Simulation summary

We ran r²SCAN on YWN3 in C2/c and found that its mean atomic volume is 15 Å^3/atom. We ran r²SCAN+rVV10 on the Zn<sub>2</sub>SnGeN<sub>4</sub>(210) surface in Pc, No. 7 (remark: may be polar) and found that its surface energy per unit area is 1.9 J m-2. We ran r²SCAN on HfGe<sub>4</sub>O<sub>10</sub> in Pnnm, No. 58 and found that its mean atomic volume is 10 Å^3/atom. When the K<sub>2</sub>F(10-14) surface in P6<sub>3</sub>/mmc, No. 194 is calculated with r²SCAN, the surface energy per unit area is 0.1 J m-2. We ran r²SCAN on Y7ThN8 in P4/mmm and found that its bulk modulus B is 172 GPa. We ran r²SCAN+rVV10 on KSc<sub>18</sub>Te<sub>21</sub> in P-62m, No. 189 and found that its formation energy from the elements is -1.4 eV per atom. When LiCaAlN<sub>2</sub> in Pmc2<sub>1</sub>, No. 26 is calculated with r²SCAN, the mean atomic volume is 11 Å^3/atom. We ran r²SCAN on Pd6Cu3Al in P21/m and found that its computed bandgap is 0.0 eV. We ran GGA-PBEsol on ScZr<sub>2</sub>C<sub>3</sub> in C2/m, No. 12 and found that its density ρ is 5.78 g/cm³, its ΔE vs. competing phases is 82 meV per atom and its DOS(E<sub>F</sub>) is 0.34 per eV per atom. When interstitial N in Ti3Cr2Si3 in C2/m is calculated with r²SCAN, the binding energy of an extra nitrogen atom to the host lattice is 1.16 eV, the effective volume of one added nitrogen atom is 4.7 Å3 and the ΔM<sub>tot</sub> of the cell on adding one N atom is 0.00 μB. When LiIn<sub>2</sub>Al<sub>2</sub>As<sub>3</sub>Se<sub>2</sub> in I-4m2, No. 119 is calculated with r²SCAN+rVV10, the E<sub>b</sub> (hydrogenic donor) is 18.5 meV, the hydrogenic donor radius is 37.9 Å and the static dielectric constant for point-charge screening is 10.3. We ran r²SCAN on the PdSe(120) surface in P4<sub>2</sub>/m, No. 84 and found that its surface energy per unit area is 0.7 J m-2. We ran r²SCAN on Zr<sub>2</sub>Ge<sub>3</sub> in Cmcm, No. 63 (no spin) and found that its formation energy from the elements is -0.6 eV per atom. When CuInMo<sub>2</sub>O<sub>8</sub> in P-1, No. 2 is calculated with r²SCAN, the electronic contribution to the dielectric constant from r2SCAN is 3.54. We ran r²SCAN on the Ti<sub>2</sub>CuZnGe<sub>2</sub>(120) surface in Pmn2<sub>1</sub>, No. 31 and found that its WF is 4.5 eV. We ran r²SCAN+rVV10 on Zn2InAsSe2 in Imm2 and found that its density ρ is 5.43 g/cm³, its ΔE vs. competing phases is 40 meV per atom and its cohesive energy is 3.04 eV per atom. When Te incorporated on the I sublattice in ThPI in R-3m, No. 166 is calculated with the study of a defect (r²SCAN+rVV10, against HSE06's band edges), the defect formation energy (DFE) with E<sub>F</sub> at the center of the band gap, under defect-favoring growth conditions is 0.36 eV. We ran the study of a defect (r²SCAN, along one configuration coordinate) on Cd on In's site in CaIn2S4 in Cccm and found that its FWHM of the defect emission band at 300 K is 0.42 eV and its total Huang-Rhys (HR) factor of the defect centre is 27.4. When Pa2CF in R-3m is calculated with r²SCAN+rVV10, the total magnetic moment per atom is 0.0 μ_B/atom. We ran r²SCAN on Pd<sub>3</sub>Cu in P-3m1, No. 164 (remark: the magnetic order is undecided) and found that its highest magnetic moment on any atom is 0.21 μB, its magnetisation μ<sub>0M</sub> is 0.10 T, its absolute spin polarisation at the Fermi level is 12 % and its magnetic energy difference ΔE = E<sub>other</sub> − E<sub>FM</sub> (lowest-energy other order) is 2 meV per magnetic atom. We ran r²SCAN on CuAsTe in Pbcn, No. 60 and found that its mean atomic volume is 25 Å^3/atom. We ran r²SCAN on Ca<sub>7</sub>Ag<sub>24</sub>BeF<sub>48</sub> in Cm, No. 8 (remark: the magnetic order is undecided) and found that its total magnetic moment per atom is 0.1 μ_B/atom. When Mg<sub>9</sub>Zn<sub>8</sub>Mn<sub>8</sub>O<sub>25</sub> in I4/mmm, No. 139 is calculated with r²SCAN, the highest magnetic moment on any atom is 4.15 μB, the magnetisation μ<sub>0M</sub> is 0.00 T and the magnetic energy difference ΔE = E<sub>other</sub> − E<sub>FM</sub> (lowest-energy other order) is -72 meV per magnetic atom. When Si<sub>5</sub>S<sub>2</sub> in P-4m2, No. 115 is calculated with r²SCAN+D4, the mean atomic volume is 21 Å^3/atom. We ran r²SCAN on the K<sub>2</sub>MgSn(100) surface in Cmcm, No. 63 and found that its surface energy per unit area is 0.3 J m-2. We ran derived from HSE06, and from the study of a defect (r²SCAN, against HSE06's band edges) on Na incorporated on the Cd sublattice in PbCd<sub>3</sub>Si<sub>2</sub>O<sub>9</sub> in P2<sub>1</sub>/c, No. 14 and found that its energy distance of the dopant acceptor level from the valence or conduction band edge, whichever is closer is 0.98 eV. When NiRhCu<sub>2</sub>ZnAl<sub>3</sub> in R3m, No. 160 is calculated with HSEsol, the mean atomic volume is 12 Å^3/atom. When NbV2Re6N6 in P63/mmc is calculated with r²SCAN, the mean atomic volume is 11 Å^3/atom. We ran r²SCAN on the (310) surface of Li2ZnF4 in Fd-3m and found that its E<sub>vac</sub> − E<sub>VBM</sub> is 7.9 eV. We ran r²SCAN on Ba<sub>2</sub>Ca<sub>3</sub>Si<sub>2</sub>N<sub>6</sub> in P-1, No. 2 and found that its formation energy from the elements is -1.2 eV per atom. We ran r²SCAN on Co<sub>3</sub>Cu<sub>5</sub>In<sub>16</sub> in P4/mmm, No. 123 and found that its density ρ is 7.95 g/cm³, its ΔE vs. competing phases is 43 meV per atom, its cohesive energy is 3.01 eV per atom and its DOS(E<sub>F</sub>) is 0.44 per eV per atom. When the LiSr<sub>2</sub>CuAs<sub>2</sub>(012) surface in Pmmn, No. 59 is calculated with r²SCAN+rVV10, the surface energy per unit area is 0.9 J m-2.